Calculated properties

r²SCAN predicts that YScZn10 (space group Pmmm) has a mean Bader charge on yttrium atoms of 1.64 e, a mean Bader charge on scandium atoms of 1.54 e and a mean Bader charge on zinc atoms of -0.32 e. r²SCAN gives YAg8Al4 (space group I4/mmm) a mean Bader atomic volume of yttrium of 16.4 Å3, a mean Bader atomic volume of silver of 20.8 Å3 and a mean Bader atomic volume of aluminum of 11.4 Å3. r²SCAN shifted to the HSE06 gap gives La6FeGe2S14 (space group P3) an ordinary refractive index at 589 nm of 2.49 and a refractive index nc at 589 nm of 2.46. HSE predicts that SrYCu2O5 (space group P4/mmm) has a calculated band gap of 1.12 eV.